Simulation summary

SnNbPb2O6 (No. 25) / DFT (PBE) / density: 7.310 g/cm3 / mean NN distance: 2.059 Å / lattice constant a: 3.964 Å / lattice parameter b: 8.073 Å / c: 5.126 Å / average Nb-site bond length (5 nearest neighbors): 1.962 Å
Al5CoWTi (No. 123) / DFT (PBE) / density: 6.001 g/cm3 / mean NN distance: 2.655 Å / lattice constant a: 3.755 Å / c: 8.350 Å / average W-site bond length (12 nearest neighbors): 2.789 Å
VZr3B4 (No. 6) / DFT (PBE) / density: 6.111 g/cm3 / mean NN distance: 2.130 Å / lattice constant a: 4.929 Å / lattice parameter b: 3.170 Å / c: 6.402 Å / cell angle beta (conventional cell): 92.16 deg
Ga4SbAs3 (P-43m), -3% uniaxial strain along [110] / DFT (PBEsol) / density: 5.471 g/cm3 / mean NN distance: 2.467 Å / shortest Ga nearest-neighbour distance: 2.451 Å / distance from Ga to its farthest first-shell neighbor: 2.584 Å / mean lateral strain ε_lat: 0.712 %
Cr2CN (No. 123) / DFT (PBE) (remark: not the ground state) / density: 6.232 g/cm3 / mean NN distance: 2.048 Å / lattice constant a: 2.897 Å / c: 4.129 Å / average Cr-site bond length (6 nearest neighbors): 2.054 Å
HfO2 (Pbcn) / r2SCAN meta-GGA / density: 9.508 g/cm3 / mean NN distance: 2.036 Å / lattice constant a: 4.903 Å / lattice parameter b: 5.742 Å / c: 5.223 Å / average Hf-site bond length (6 nearest neighbors): 2.095 Å [observed: HfO2 (phase not stated): density 10.108 g/cm³ (X-ray diffraction)]
VTaO4 (No. 65), AFM stacking of FM (110) layers / DFT (PBE) / density: 7.245 g/cm3 / mean NN distance: 2.002 Å
Ca2SbF (No. 166) / DFT (PBE) / density: 3.631 g/cm3 / mean NN distance: 2.939 Å / lattice constant a: 4.503 Å / c: 17.26 Å / average Sb-site bond length (6 nearest neighbors): 3.044 Å
WRu (R-3m) / DFT (PBEsol) / density: 16.20 g/cm3 / mean NN distance: 2.736 Å / lattice constant a: 2.752 Å / c: 13.36 Å / average Ru-site bond length (12 nearest neighbors): 2.744 Å
1T-germanium disulfide (No. 164) / PBE+D3(BJ) / density: 3.923 g/cm3 / mean NN distance: 2.414 Å / lattice constant a: 3.413 Å / c: 5.739 Å / shortest Ge nearest-neighbor distance: 2.414 Å [observed: GeS2 (β (low-temperature form)): density 2.99 g/cm³]
tantalum carbide (TaC) (No. 189) / DFT-LDA / density: 13.72 g/cm3 / mean NN distance: 2.141 Å / lattice constant a: 5.215 Å / c: 2.974 Å / average C-site bond length (5 nearest neighbors): 2.161 Å [observed: TaC (cubic, Fm-3m): density 14.65 g/cm³ (single crystal, 298 K)]
tungsten dioxide (WO2) (No. 194) / PBE+D3(BJ) / density: 10.29 g/cm3 / mean NN distance: 2.051 Å / lattice constant a: 2.831 Å / c: 10.04 Å / average O-site bond length (3 nearest neighbors): 2.051 Å [observed: WO2 (monoclinic, P21/c): density 10.82 g/cm³ (X-ray density)]
NbMo2Si6 (C2/m) / DFT (PBE) / density: 5.982 g/cm3 / mean NN distance: 2.636 Å / lattice constant a: 8.630 Å / lattice parameter b: 3.225 Å / c: 9.758 Å / cell angle beta (conventional cell): 112.1 deg
indium monosulfide (InS) (No. 140) / DFT (PBE) / density: 4.621 g/cm3 / mean NN distance: 2.720 Å / lattice constant a: 7.955 Å / c: 6.673 Å / average S-site bond length (2 nearest neighbors): 2.515 Å [observed: InS (Pnnm): density 5.18 g/cm³]
WTiGe2Si2 (No. 5) / DFT (PBEsol) / density: 8.341 g/cm3 / mean NN distance: 2.541 Å / lattice constant a: 4.749 Å / lattice parameter b: 8.418 Å / c: 4.918 Å / cell angle beta (conventional cell): 118.7 deg
silicon carbide (SiC) (No. 156) / DFT (PBEsol) / density: 3.222 g/cm3 / mean NN distance: 1.885 Å / lattice constant a: 3.078 Å / c: 12.59 Å / shortest Si nearest-neighbor distance: 1.884 Å [observed: SiC (hexagonal or cubic): density 3.217 g/cm³]